At the HSE06 level, a Cl atom occupying a Te lattice site (ClTe) in zinc-blende CdTe (lowest-energy structure taken separately for each charge) (remark: it may have changed its form; not checked against measurements) shows a change in formation energy at a hydrostatic volume change of +1.5% (charge +1, Fermi level at the valence band top) of -28 meV, a change in formation energy at -1% strain under uniaxial stress along [110] in the most favourable orientation (charge +1, Fermi level at the valence band top) of 26 meV and a change in formation energy at +1% strain under uniaxial stress along [110] in the most favourable orientation (charge +1, Fermi level at the valence band top) of 2 meV.
At the r²SCAN+rVV10 level, the isolated Nb adatom on Re(0001) at an A step (square microfacet) shows an energy at the step's foot relative to the terrace of -1.128 eV.
At the r²SCAN+rVV10 level, monolayer-H-terminated 4H-SiC(000-1), one H per surface C atom, after adsorbing 12.2 O per nm² (A = 0.98 nm² per surface cell) (remark: a rebuilt layer, which a real surface needn't reach; from a provisional projection; on the hexagonally stacked one of this polytype's two terraces) shows a mean O-Si ICOHP (added O bonded to 2 Si, with at least one of those over 0.6 Å above it) of -8.94 eV and a mean O-Si bond order ICOBI (added O bonded to 2 Si, with at least one of those over 0.6 Å above it) of 0.76.
According to HSE06-D3(BJ)//r²SCAN+rVV10 with a ωB97M-V cluster correction, the etch step (*N)2(*NH)Si(OH) + HCl(g) → (*N)2(*NH)SiCl + H2O(g) (HCl replacing OH) on β-Si3N4(0001) with 6.0 NH2 and 6.0 NH per nm² (1.50 nm² cell) (remark: r2SCAN+rVV10 missed its lab check on barriers; a higher saddle may lie on the way) has a transition-state energy (relative to the separated reactants) of 1.50 eV and a reverse barrier (from the adsorbed products) of 1.65 eV.
According to transition-state theory on PBEsol with r²SCAN+rVV10's prefactor, the Cu monomer on Al(111) with a quarter of the first-layer atoms replaced by Ti (remark: not checked against measurements; the adatom is metastable, as it's lower once it enters or rearranges the surface; the added element's arrangement is assumed) has a rate per path of hopping in the easiest direction (25 °C) of 8.3e+08 s⁻¹, a rate per path of hopping in the easiest direction (100 °C) of 3.9e+09 s⁻¹, a rate per path of hopping in the easiest direction (250 °C) of 2.2e+10 s⁻¹ and a rate per path of hopping in the easiest direction (400 °C) of 5.8e+10 s⁻¹.
According to RPBE on rescaled r²SCAN geometries, interstitial O paired with Ir substituting for Cu in Cu (Fm-3m, no. 225) (108-site supercell, pair separation 3.16 Å, 3 common host neighbors, O coordinated by 6 Cu) (remark: not checked against measurements) has a binding energy (positive if they attract) of -0.116 eV.
At the CCSD(T)//ωB97X-D3(BJ) level, the gas-phase dissociation GaMePh → GaPh + CH3 (remark: not checked against measurements) shows a bond dissociation energy at 0 K of 1.38 eV.
At the r2SCAN level, a Zn atom (bonded to 4 O; 3.13 Å from the defect) at interstitial H (charge -1; as H on metal; nearest metals Zn at 1.5 Å, Zn at 1.8 Å, Zn at 2.1 Å, Zn at 2.7 Å and Zn at 3.1 Å) in non-crystalline In-Zn oxide of metal composition In:Zn = 1:3 (remark: not checked against measurements; a learned potential made the glass; usually not the lowest form at this charge; without the cell's charged background, about 0.2 eV higher per unit of positive charge; with the core hole its sign may differ) shows an initial-state Zn 1s binding-energy shift (relative to its element's mean in the defect-free film) of 0.17 eV and an initial-state Zn 1s binding-energy shift (relative to the same atom without the defect) of -0.02 eV.
According to r²SCAN ΔSCF on r²SCAN+rVV10 geometries, a surface Al atom (bonded to 5 O, and to Cl of the adsorbate; 0.1 Å below the adsorbate-free surface's top heavy atom) beside reacted HCl (split into Cl (on Al) and H (on O)) on bare α-Al2O3(1-102) (coverage 0.82 per nm²) (remark: its lab check passed, but had no case like this; its calibration, in a metal, may not carry over; other products may be lower) has a core-level Al 2p3/2 binding energy (from the vacuum level of the adsorbate-free surface, calibrated to one measured line) of 79.25 eV.
At the HSE06 at r²SCAN's lattice level, the S–Ni complex (S<sub>Si</sub>–Ni<sub>i</sub>) in diamond cubic Si (charge +2, C1 symmetry, atom: the defect's S, with 1 Ni and 4 Si as neighbours) shows a single-atom (Einstein) wavenumber (stiffest axis, with all other atoms held, 64-site cell, one k-point) of 339 cm-1.
According to r2SCAN, Fe on Ni's site at the antiphase boundary on (112) in NiAl (Pm-3m) (with a shift of 1/2[11-1]) has a Bader charge of Fe (on the site nearest the fault plane) of -1.07 e, a distance from Fe to its nearest atom (on the site nearest the fault plane) of 2.479 Å, a Bader charge of Fe (far from the fault) of -2.15 e, a distance from Fe to its nearest atom (far from the fault) of 2.474 Å and a relaxation volume (far from the fault) of 0.7 Å³.
According to HSE06, the N–H complex (N<sub>O</sub>–H<sub>i</sub>) in A-La<sub>2</sub>O<sub>3</sub> (charge -1, spin 1/2, on the O site with 6 La at a mean 2.73 Å, about C3v symmetry, nucleus: La with 6 O at 2.36 to 2.78 Å, 1 H at 2.38 Å and 1 N at 2.83 Å, 2.38 Å from the atom with the most spin, mean of 3 alike) (remark: hardly checked against measurements for such a metal; this charge is never the stable one; the orbital term is left out, and may be large; the isotropic part lacks core polarization) has an isotropic ¹³⁹La hyperfine coupling a of -17.4 MHz and an axial ¹³⁹La hyperfine coupling b (A∥ = a + 2b) of 4.94 MHz.
According to rev-vdW-DF2, (CH3)2NNH2 adsorbed on Mo(110) already carrying 2.9 (CH3)3CN adsorbates per square nanometre (A = 1.75 nm²) (remark: this method missed its lab check on clean surfaces; the clean surface's cell may differ in width) has a change in adsorption energy from the clean surface (positive if weaker) of 1.28 eV.
At the r²SCAN+rVV10 level, initially bare Pd(111), after adsorbing 22.9 F per nm² (0.79 nm² cell) (remark: a rebuilt layer, which a real surface needn't reach; r2SCAN+rVV10's magnetism here may be an artefact) shows a mean Bader charge before the modification (lifted surface Pd bonded to 4 F of the added atoms) of -0.04 e, a mean Bader charge after the modification (lifted surface Pd bonded to 4 F of the added atoms) of 1.18 e, a mean length of the intact back bonds to Pd before the modification (lifted surface Pd bonded to 4 F of the added atoms) of 2.751 Å and a mean length of the intact back bonds to Pd after the modification (lifted surface Pd bonded to 4 F of the added atoms) of 2.790 Å.
At the r2SCAN level, polar Pca2₁ ZrO<sub>2</sub> containing Pr on 6.25% of cation sites together with compensating O-site vacancies on 1.56% of O sites (stress-free, single Zr<sub>30</sub>Pr<sub>2</sub>O<sub>63</sub> special quasirandom structure, lowest-barrier path found without constraints for polarization reversal in 32 formula units) (remark: not checked against measurements) shows a switching barrier of 28.1 meV per formula unit.
At the PBE0-D3(BJ)/SMD//B3LYP-D4 level, the aqueous reaction Si(NH<sub>2</sub>)<sub>2</sub>(OH)-NH<sub>2</sub> + H<sub>3</sub>PO<sub>4</sub> + H<sub>3</sub>O⁺ (Si–N cleavage, silicon nitride cluster model) (1 M pre-complexed etchant, +3 explicit H2O, associative route) (remark: this method missed its lab check; no saddle was found, so a constrained structure stands in for it) shows a Gibbs energy of the first transition state relative to the separated reactants (Si-O forms, 25 °C) of -28.3 kJ/mol.